Fe2GeSi (P4/mmm)
functional: r2SCAN
wavelength of the dip in reflectivity: 510 nm
reflectance at the dip: 47 %